{"compound": "CuInSi", "space_group": "I4mm", "method": "PET-OMAD-S (machine-learned potential)", "remark": "doubtful: it includes the strain energy of another functional's geometry", "formation energy per atom [eV/atom]": 0.22}
{"compound": "Mn4Al3B2", "space_group": "P4/mmm", "method": "GGA-PBE", "formation energy per atom [eV/atom]": -0.30}
{"compound": "CdHgV2O7", "space_group": "C2", "method": "DFT-LDA", "formation energy per atom [eV/atom]": -2.05}
{"compound": "Y2RuMnO6", "space_group": "Fm-3m", "method": "DFT-LDA", "formation energy per atom [eV/atom]": -2.40}
{"compound": "ordered Al0.75Ga0.25Sb0.5As0.5", "space_group": "Fmm2", "method": "PET-OMAD-S (machine-learned potential)", "formation energy per atom [eV/atom]": -0.23}
{"compound": "ordered HfSeTe0.25S0.75", "system": "two-dimensional structure", "method": "r²SCAN", "remark": "doubtful: it includes the strain energy of another functional's geometry", "formation energy per atom [eV/atom]": -1.57}
{"compound": "ScAlGa2O6", "space_group": "Cm", "method": "r²SCAN", "formation energy per atom [eV/atom]": -2.74}
{"compound": "ordered Ba0.5Sr0.5TiO3", "space_group": "Pmm2", "method": "GGA-PBEsol", "remark": "doubtful: it includes the strain energy of another functional's geometry", "formation energy per atom [eV/atom]": -3.20}
{"compound": "InF3", "space_group": "R-3c", "system": "initial space group R-3c", "method": "vdW-DF-C09", "formation energy per atom [eV/atom]": -2.53, "experiment": "formation enthalpy = -3.081 eV/atom"}
{"compound": "ordered GeS0.5Se1.5", "space_group": "P3m1", "method": "PBE+D3(BJ)", "formation energy per atom [eV/atom]": -0.19}
{"compound": "HfZrVN3", "space_group": "P3m1", "method": "SCAN", "remark": "doubtful: it includes the strain energy of another functional's geometry", "formation energy per atom [eV/atom]": -1.67}
{"compound": "CuZnO2", "space_group": "P-4m2", "method": "GGA-PBE", "formation energy per atom [eV/atom]": -0.88}
{"compound": "ZrTa3Si4", "space_group": "Pmm2", "method": "DFT-LDA", "remark": "doubtful: it includes the strain energy of another functional's geometry", "formation energy per atom [eV/atom]": -0.34}
{"compound": "ordered In0.5Sc0.5N", "space_group": "P3m1", "method": "PET-MAD-S 1.6 (machine-learned potential)", "formation energy per atom [eV/atom]": -1.02}
{"compound": "Cd3HgZn2S6", "space_group": "Cm", "method": "SCAN", "remark": "doubtful: it includes the strain energy of another functional's geometry", "formation energy per atom [eV/atom]": -0.71}
{"compound": "CdTiN2", "space_group": "R-3m", "method": "PET-OMat-S (machine-learned potential)", "formation energy per atom [eV/atom]": -0.57}
{"compound": "LaTaP2I2", "space_group": "R-3m", "method": "GGA-PBE", "formation energy per atom [eV/atom]": -0.29}
{"compound": "ScGe2SbSe5", "space_group": "P3m1", "method": "rev-vdW-DF2", "formation energy per atom [eV/atom]": -0.65}
{"compound": "CuSn2ZnO4", "space_group": "P4/nmm", "method": "rVV10", "formation energy per atom [eV/atom]": -1.14}
{"compound": "ordered Mg0.5Zn0.5Se", "space_group": "P3m1", "system": "12% unlike-species pairs, P3m1 ordering", "method": "PET-MAD-S 1.6+D3(BJ) (machine-learned potential)", "formation energy per atom [eV/atom]": -1.15}
{"compound": "Cd2HfSnO6", "space_group": "I4/m", "method": "SevenNet-0 (machine-learned potential)", "formation energy per atom [eV/atom]": -1.93}
{"compound": "Sc2Ge2O5", "space_group": "P-3m1", "method": "r2SCAN+rVV10", "formation energy per atom [eV/atom]": -2.32}
{"compound": "ordered Sn0.5Ge0.5O", "space_group": "R-3m", "method": "GGA-PBE", "formation energy per atom [eV/atom]": -0.70}
{"compound": "Li2MgSn", "space_group": "P4/mmm", "method": "r²SCAN", "formation energy per atom [eV/atom]": -0.29}